First-principles data

| Crystal | System | Functional | Remark | Result |
|---|---|---|---|---|
| the reaction cyclo[C(CH2CH3)CH2CH2CHCH]* → EtCpH* + H* on Rh(100) | EtCpH: 1-ethylcyclopentadiene | rev-vdW-DF2 | this method missed its lab check | energy barrier for the surface reaction from the adsorbed initial state 0.14 eV |
| reaction MoH2(EtCp)2* → MoH2(cyclo[C(CH2CH2)CHCHCHCH])(EtCp)* + H* on Mo(110) precovered with 9.1 CO per nm² | simulation cell of 1.75 nm² in the surface plane | rev-vdW-DF2 | this method missed its lab check on clean surfaces' barriers; an adsorbate's ring lies on the surface, and has nearly left its metal; an adsorbed state may be short-lived; the barrier may be far too high, as the path may not begin at the reactant's lowest pose | energy barrier for the surface reaction from the adsorbed initial state 2.45 eV |
| N$_2$H$_4$* → 2 NH$_2$* on acac-precovered Ir(111) (1.9 acac/nm²) | 1.61 nm² cell, acac: acetylacetonate | RPBE//rev-vdW-DF2 | - | energy barrier for the surface reaction from the adsorbed initial state 0.32 eV; reverse activation energy relative to the separately adsorbed products 1.23 eV |
| *(CH3)2NNH2 → *CH3N(CH2)NH2 + *H on Ru(0001) predosed with oxygen to 9.8 atoms nm⁻² | simulation cell of 1.02 nm² in the surface plane | RPBE//rev-vdW-DF2 | - | energy barrier for the surface reaction from the adsorbed initial state 1.10 eV; transition-state energy relative to that on the clean surface, both referenced to the gas phase 0.43 eV |